Simulation summary

[ωB97M-V//ωB97X-D3(BJ)] gas-phase dissociative ionization e⁻ + Al(acac)3 → Al(acac)2 + acac⁺ (rearranged) + 2 e⁻, acac: acetylacetonato (remark: not checked against measurements): thermodynamic threshold energy at 0 K = 12.87 eV
[ωB97M-V//ωB97X-D3(BJ)] NbF4(PH3)⁺ formation from gas-phase NbF5(PH3) (e⁻ + NbF5(PH3) → NbF4(PH3)⁺ + F + 2e⁻) (remark: not checked against measurements): thermodynamic threshold energy at 0 K = 12.65 eV
[B2GP-PLYP-D3(BJ)//ωB97X-D3(BJ)] gas-phase dissociative electron attachment e⁻ + PdH(acac) → Pd(acac) + H⁻, acac: acetylacetonato (remark: not checked against measurements): thermodynamic threshold energy at 0 K = 1.71 eV
[PBE0-D3(BJ)//ωB97X-D3(BJ)] gas-phase dissociative electron attachment e⁻ + AlCl2(OMe) → AlCl(OMe)⁻ + Cl (remark: not checked against measurements): thermodynamic threshold energy at 0 K = 3.03 eV